First-principles data

HSE06 predicts that Mo3SnS6Se2 in P3m1 has a N(E) within ~0.4 eV of EF of 0.032 states/eV per atom.
PBEsol gives V_Zr (q = 0) (site 1 of 3) in HfZr3WC5 in R3m, #160 (30-atom cell) a N(E) within ~0.4 eV of EF of 0.401 states/eV per atom.
r2SCAN gives AgCu7 in P2/m a N(E) within ~0.4 eV of EF of 0.278 states/eV per atom.
MGGAC gives V_Zn (q = 0) (5-fold site) in Sr2Pd4Zn3Al in P-4m2, #115 (30-atom cell) a N(E) within ~0.4 eV of EF of 0.371 states/eV per atom.